bare W(110), reaction Mo(CO)6 → Mo(CO)6* (between the inhibitors) at a full inhibitor layer of butyl(dimethylamino)dimethylsilane (bound by SiMe2(nBu)(NMe2) → SiC8H20N* + ½ H2; 2.0 per nm²), 1.48 nm² cell, gas at 10 Pa; transition-state theory on rev-vdW-DF2//r²SCAN+rVV10 (remark: not checked against measurements; from a constrained structure, not a true saddle; the inhibitors move aside, over an unknown barrier; the top may be a constrained point on the way into the layer; with estimated vibrations); Arrhenius Ea of the reaction from the adsorbed state at 250 °C 1.82 eV; common logarithm of the forward reaction rate coefficient (per second, from the adsorbed state) at 250 °C -7.1; log10 of the rate constant of the reverse reaction in s⁻¹ at 250 °C -29.0; log10 of the fraction of impinging molecules that react at 250 °C -20.0
amorphous Al2O3 with 7.2 OH per 100 Å² of surface, reaction [C6H6N]* + MoOF4 → F* + [C6H6N]MoOF3 at a full inhibitor layer of aniline (bound by aniline + OH* → C6H6N* + H2O; 4.5 per nm²), less one molecule per cell,, surface cell area 1.11 nm², p = 10 Pa; transition-state theory on optB88-vdW//r²SCAN+rVV10 (remark: not checked against measurements; from a constrained structure, not a true saddle; one patch of a glass that a learned potential made; the slab has a lower form; with estimated vibrations); Arrhenius Ea of the reaction from the adsorbed state at 400 °C 0.92 eV; common logarithm of the forward reaction rate coefficient (per second, from the adsorbed state) at 400 °C 6.4; log10 of the fraction of impinging molecules that react at 400 °C -3.2
methylated amorphous SiO2 with 2.8 Si-CH3/nm² and 1.4 OH/nm² (model of SiOCH), reaction O-H* + Ru(EtCp)2 → O-Ru(EtCp)* + EtCpH (Ru(EtCp)2 = bis(ethylcyclopentadienyl)ruthenium) at a full inhibitor layer of acetic acid (bound by AcOH + OH* → C2H3O2* + H2O; 0.7 per nm²), surface cell area 1.45 nm², p = 10 Pa; transition-state theory on r²SCAN+rVV10 (remark: not checked against measurements; one patch of a glass that a learned potential made; the slab may have a lower form; with estimated vibrations); Arrhenius Ea of the reaction from the adsorbed state at 250 °C 2.28 eV; log10(A / s⁻¹) for the reaction from the adsorbed state at 250 °C 13.2; common logarithm of the forward reaction rate coefficient (per second, from the adsorbed state) at 250 °C -8.7; log10 of the rate constant of the reverse reaction in s⁻¹ at 250 °C 7.6; Arrhenius desorption energy E_des of the gaseous product, T = 250 °C 1.43 eV; base-10 logarithm of the Arrhenius A factor for release of the gaseous product from the surface, in s⁻¹, at 250 °C 19.2
a-Si3N4 with 4.3 NH2/nm² and 4.3 NH/nm², reaction [C4H7O2]* + Ru(tmm)(CO)3 → [C4H7O2]Ru(tmm)(CO)2* + CO (Ru(tmm)(CO)3 = tricarbonyl(trimethylenemethane)ruthenium) at a full inhibitor layer of butanoic acid (bound by nPrCOOH + NH2* → C4H7O2* + NH3; 4.3 per nm²), surface cell area 1.16 nm², p = 10 Pa; transition-state theory on optB88-vdW//r²SCAN+rVV10 (remark: not checked against measurements; its edge-sharing tetrahedra may be unusually reactive; one patch of a glass that a learned potential made; the slab has a lower form; with estimated vibrations); Arrhenius Ea of the reaction from the adsorbed state at 250 °C 2.24 eV; common logarithm of the forward reaction rate coefficient (per second, from the adsorbed state) at 250 °C -8.2; log10 of the rate constant of the reverse reaction in s⁻¹ at 250 °C 12.4; log10 of the fraction of impinging molecules that react at 250 °C -19.4
bare (0001) face of ruthenium, reaction Hf(OtBu)4 → C16H35HfO4* + H* (by C-H scission; Hf(OtBu)4 = tetrakis(tert-butoxo)hafnium) at a full inhibitor layer of butylphosphonic acid (bound by BuPO3H2 → PC4H10O3* + ½ H2; 5.7 per nm²), less one molecule per cell,, surface cell area 1.57 nm², p = 10 Pa; transition-state theory on rev-vdW-DF2//r²SCAN+rVV10 (remark: not checked against measurements; from a constrained structure, not a true saddle; the reference layer relaxed to a lower form; with estimated vibrations); Arrhenius Ea of the reaction from the adsorbed state at 250 °C 4.19 eV; common logarithm of the forward reaction rate coefficient (per second, from the adsorbed state) at 250 °C -29.0; log10 of the fraction of impinging molecules that react at 250 °C -43.6
amorphous HfO2 with 6.7 OH per 100 Å² of surface, reaction Hf(NMe2)4 → HfC8H24N4(H)* (in which the surface's O-H bond parts, with what it took from the surface in brackets; Hf(NMe2)4 = tetrakis(dimethylamido)hafnium) at a full inhibitor layer of aniline (bound by aniline + OH* → C6H6N* + H2O; 4.2 per nm²), surface cell area 1.19 nm², p = 10 Pa; transition-state theory on optB88-vdW//r²SCAN+rVV10 (remark: not checked against measurements; one patch of a glass that a learned potential made; with estimated vibrations); Arrhenius Ea of the reaction from the adsorbed state at 250 °C 1.46 eV; common logarithm of the forward reaction rate coefficient (per second, from the adsorbed state) at 250 °C -5.0; log10(forward TOF / s⁻¹) at 250 °C, without the back reaction -11.7